Calculated properties

RPBE run on H adatom on a bare Cu(111) slab, coverage 1.14 per nm² (remark: the same calculation in r2SCAN+rVV10 missed its lab check) finished: adsorption energy, defined as E(adsorbate/surface) − E(surface) − E(free adsorbate) = -2.37 eV, adsorption energy with respect to 1/2 H2(g) = -0.09 eV
rev-vdW-DF2 run on O2 on clean Pd(111), coverage 0.95 per nm², intact (remark: the same calculation in r2SCAN+rVV10 missed its lab check) finished: adsorption energy, defined as E(adsorbate/surface) − E(surface) − E(free adsorbate) = -1.03 eV